Computed values

compound & system & theory & total intrinsic atomic orbital (IAO) charge on the outer waters [e] \\
\hline
aqueous [RuF2(OH)(H2O)3] & octahedral, doublet & ωB97M-V/SMD//B3LYP-D4 with 12 explicit outer waters & 0.15 \\
[WO(C6H6O7)(OH)2]⁰(aq) & octahedral, singlet, ligand bound by 1 alcohol O and 2 carboxyl O, protonated at carboxyl O ×2; ligand, in any protonation state: citrate & ωB97M-V/SMD//B3LYP-D4 with 12 explicit outer waters & 0.26 \\